crystal & space group & method & remark & ΔH_mix from the Fm-3m end members Pt and Au [meV per atom] \\
\hline
Pt3Au & Pm-3m & PBE & doubtful & 60.31 \\